DFT results

compound  theory  remark  d(ad–W), shortest, most stable site [Å]  perpendicular height over the clean surface's highest atom, in the most favorable site [Å]  Bader charge at the most stable site [e]  absolute Hirshfeld spin moment of the adatom at its most stable site [μ_B]
single Mo adatom on Cu(100) with W in a quarter of its top layer  PBEsol  a lower site may have been missed; the adatom is metastable, as it's lower once it enters or rearranges the surface; the adatom is partly embedded, or the surface buckles under it; the added element's arrangement is assumed  2.18  1.42  0.25  0.00